When SnSi5C6 in P31m is calculated with MS2 (remark: doubtful: it includes the strain energy of another functional's geometry), the formation energy is -0.07 eV/atom.

We ran DFT-PBEsol on RbCdP in P63/mmc and found that its formation energy is -0.33 eV/atom.